1. rutile TiO2 with 1 Ti replaced by La and 1 O by F in a supercell of 8 formula units, lowest arrangement found, stress-free, space group P1: HSE06 on r²SCAN+rVV10 geometries (remark: not checked against measurements; the rutile cell is partly reconstructed) calculated band gap 4.27 eV
2. polar o-HfO2 with 3.12% of the cations replaced by Sr and 1.56% of the O sites left vacant as compensation, (001) film at +1% biaxial strain, one quasi-random Hf31SrO63 cell: r²SCAN+rVV10 (remark: not checked against measurements) calculated band gap (counting any defect levels) 4.10 eV
3. perovskite phase of SrSnO3, (001) film at -2% biaxial strain, space group P21/m: DD-PBE0 on r²SCAN+rVV10 geometries (remark: not checked against measurements) calculated band gap 4.41 eV
4. HfO2:Ce (Pca2₁, Ce on 6.25% of cation sites), (001) film at +2% biaxial strain, one quasi-random Hf30Ce2O64 cell, uniform polarization reversal with oxygen crossing the cation planes, through Pbcm: HSE06 on r²SCAN+rVV10 geometries calculated band gap (at the transition state) 3.61 eV
5. polar o-HfO2 with 6.25% of the cations replaced by Mg and 3.12% of the O sites left vacant as compensation, stress-free, one quasi-random Hf30Mg2O62 cell: HSE (remark: not checked against measurements) calculated band gap (counting any defect levels) 5.48 eV
6. layered hexagonal phase of Al0.67Sc0.33N with a boron cation fraction of 8.33%, constrained to stay flat, clamped to the wurtzite phase's (0001) plane at -2% biaxial strain, one quasi-random Al28Sc16B4N48 cell: HSE06 on r²SCAN+rVV10 geometries (remark: this method missed its lab check) calculated band gap (counting any defect levels) 3.03 eV
7. monoclinic (P21/c) ZrO2 with Ba on 6.25% of the cation sites and compensating vacancies on 3.12% of the O sites, clamped to the polar phase's (001) plane at +2% biaxial strain, in its own lowest orientation, one quasi-random Zr30Ba2O62 cell: HSE06 on r²SCAN+rVV10 geometries (remark: not checked against measurements) calculated band gap (counting any defect levels) 5.22 eV
8. rock-salt MgO, (001) film at -2% biaxial strain, space group I4/mmm: G0W0@PBEsol on r²SCAN+rVV10 geometries (remark: not checked against measurements) calculated band gap 8.08 eV
9. rutile TiO2/ZrO2 (100) superlattice, 2 and 2 cation planes in turn, stress-free, space group Pc: HSE06 on r²SCAN+rVV10 geometries (remark: not checked against measurements) calculated band gap 3.97 eV
10. layered hexagonal (held flat) AlN with B on 25% of the cation sites, stress-free, one quasi-random Al36B12N48 cell: LDA (remark: the same calculation in HSE06 missed its lab check) calculated band gap (counting any defect levels) 3.26 eV
11. rock-salt-structured MgO with Mg-site Be substitution (2 in 16 f.u.), one quasi-random cell, (111) film clamped to the lattice of VN, space group P1: HSE06 on r²SCAN+rVV10 geometries (remark: not checked against measurements) calculated band gap 6.70 eV
12. (Sc, Ta) co-doped rutile TiO2 with 1 Sc and 1 Ta on Ti sites in 8 formula units, lowest arrangement found, stress-free, space group Cm: HSE06 on r²SCAN+rVV10 geometries (remark: not checked against measurements; functionals give different space groups) calculated band gap 3.58 eV
13. orthorhombic antipolar ZrO2 (space group No. 61, Pbca) containing germanium on 6.25% of its cation sites, clamped to the polar phase's (001) plane at -1% biaxial strain, in its own lowest orientation, one quasi-random Zr30Ge2O64 cell: HSE06 on r²SCAN+rVV10 geometries (remark: not checked against measurements) calculated band gap (counting any defect levels) 4.97 eV
14. Mg-doped, O-deficient tetragonal HfO2 (P42/nmc) with Mg on 3.12% of cation sites and compensating vacancies on 1.56% of O sites, clamped to the polar phase's (001) plane at -1% biaxial strain, in its own lowest orientation, one quasi-random Hf31MgO63 cell: r²SCAN+rVV10 (remark: not checked against measurements; the tetragonal cell is distorted, and is tetragonal only on average) calculated band gap (counting any defect levels) 4.85 eV
15. aluminum and molybdenum co-doped ZrO2, monoclinic P21/c polymorph, 12.5% and 6.25% of cation sites respectively, stress-free, one quasi-random Zr26Al4Mo2O64 cell: HSE (remark: not checked against measurements; the monoclinic phase is strongly distorted) calculated band gap (counting any defect levels) 3.74 eV
16. a 5-layer stack of GaSe in AbbA BccB CaaC AbbA BccB stacking, sites lettered from the bottom, anions in capitals: HSE06 on r²SCAN+rVV10 geometries (remark: not checked against measurements) calculated band gap 2.04 eV
17. Pbcn-Hf0.5Zr0.5O2 containing 6.25 at.% Nb (cation basis) and 3.12 at.% N (anion basis), stress-free, one quasi-random Hf15Zr15Nb2O62N2 cell: GGA-PBEsol (remark: not checked against measurements) calculated band gap (counting any defect levels) 3.40 eV
18. ZrO2:Ce (Pca2₁, Ce on 12.5% of cation sites), (001) film at +2% biaxial strain, one quasi-random Zr28Ce4O64 cell: LDA (remark: not checked against measurements) calculated band gap (counting any defect levels) 1.99 eV
19. Y-doped rocksalt Ga0.75Sc0.25N with 12.5% of the cation sites substituted, stress-free, one quasi-random Ga30Sc12Y6N48 cell: HSE06 on r²SCAN+rVV10 geometries (remark: this method missed its lab check) calculated band gap (counting any defect levels) 2.77 eV
20. Mg-doped wurtzite ZnO with Mg on 50% of cation sites, filling adjacent (0001) planes one after another, stress-free, Zn24Mg24O48 cell, lowest unconstrained path found for polarization reversal in 48 formula units: HSE06 on r²SCAN+rVV10 geometries calculated band gap (at the transition state) 3.59 eV
21. P42/nmc-phase Hf0.25Zr0.75O2 with 1.56% O-site vacancies left uncompensated, stress-free, one quasi-random Zr24Hf8O63 cell: HSE06 on r²SCAN+rVV10 geometries (remark: not checked against measurements) calculated band gap (counting any defect levels) 2.26 eV
22. wz-AlN with Si and compensating vacancies on 6.25% and 2.08% of the cation lattice sites, respectively, stress-free, one quasi-random Al44Si3N48 cell: HSE06 on r²SCAN+rVV10 geometries (remark: this method missed its lab check) calculated band gap (counting any defect levels) 4.03 eV
23. Mg-substituted Pbca ZrO2 (antipolar orthorhombic), Mg/(all cations) = 3.12%, compensating O vacancy site fraction = 1.56%, clamped to the polar phase's (111) plane at -1% biaxial strain, in its own lowest orientation, one quasi-random Zr31MgO63 cell: GGA-PBEsol (remark: not checked against measurements) calculated band gap (counting any defect levels) 3.67 eV
24. polar orthorhombic (Pca21) HfO2 with Al on 6.25% of the cation sites, Y on 6.25% of the cation sites and compensating vacancies on 3.12% of the O sites, stress-free, one quasi-random Hf28Al2Y2O62 cell: HSE (remark: not checked against measurements; the polar phase is strongly distorted) calculated band gap (counting any defect levels) 5.78 eV
25. boron-doped TiO2 anatase (2 B in place of titanium and 1 vacant oxygen site in 12 formula units), lowest arrangement found, stress-free, space group P1: DD-PBE0 on r²SCAN+rVV10 geometries (remark: not checked against measurements) calculated band gap 4.10 eV
26. polar o-HfO2 with 3.12% of the cations replaced by Ca and 1.56% of the O sites left vacant as compensation, clamped to the polar phase's (111) plane at +1% biaxial strain, in its own lowest orientation, one quasi-random Hf31CaO63 cell: r²SCAN (remark: not checked against measurements) calculated band gap (counting any defect levels) 4.13 eV
27. polar o-HfO2 with 3.12% of the cations replaced by Be and 1.56% of the O sites left vacant as compensation, stress-free, one quasi-random Hf31BeO63 cell: LDA (remark: not checked against measurements) calculated band gap (counting any defect levels) 3.72 eV
28. wz-Al0.67Sc0.33N with Ti and compensating vacancies on 12.5% and 4.17% of the cation lattice sites, respectively, stress-free, one quasi-random Al24Sc16Ti6N48 cell, lowest unconstrained path found for polarization reversal in 48 formula units: HSE06 on r²SCAN+rVV10 geometries (remark: the saddle is unconfirmed) calculated band gap (at the transition state) 2.37 eV
29. rs-AlN with 12.5 cation% Mg and 12.5 cation% Zr, stress-free, one quasi-random Al36Mg6Zr6N48 cell: HSE06 on r²SCAN+rVV10 geometries (remark: this method missed its lab check) calculated band gap (counting any defect levels) 2.78 eV
30. polar o-ZrO2 with 3.12% of the cations replaced by Co and 1.56% of the O sites left vacant as compensation, stress-free, one quasi-random Zr31CoO63 cell: HSE06 on r²SCAN+rVV10 geometries (remark: not checked against measurements) calculated band gap (counting any defect levels) 4.26 eV
31. Gd-doped wurtzite Al0.75Sc0.25N with Gd on 12.5% of cation sites, stress-free, one quasi-random Al30Sc12Gd6N48 cell: HSE (remark: this method missed its lab check; 4f levels left out) calculated band gap (counting any defect levels) 4.26 eV
32. layered hexagonal (held flat) AlN with Ca on 4.17% of the cation sites and Zr on 4.17% of the cation sites, stress-free, one quasi-random Al44Ca2Zr2N48 cell: HSE06 on r²SCAN+rVV10 geometries (remark: this method missed its lab check) calculated band gap (counting any defect levels) 3.69 eV